Computed values

1. amorphous InGaZnO4 with 6.9 OH per nm², surface In atom (bonded to 4 O, and to O of the adsorbate; 0.7 Å below the adsorbate-free surface's top heavy atom) beside the adsorbed product of the step O-In(acac)2* + H2O → O-In(OH)(acac)* + Hacac (earlier: In(acac)3 binds at O-H and loses acac as Hacac), coverage 0.86 per nm²: HSE06 ΔSCF on r²SCAN+rVV10 geometries (remark: its lab check passed, but had no case like this; one small patch, and a learned potential made the glass; the surface is metastable, as it has a lower form; its calibration, in a metal, may not carry over; the product may have lower forms) EB(In 3d5/2) (adsorbate-free surface E_vac = 0, calibrated to one experimental line) 449.11 eV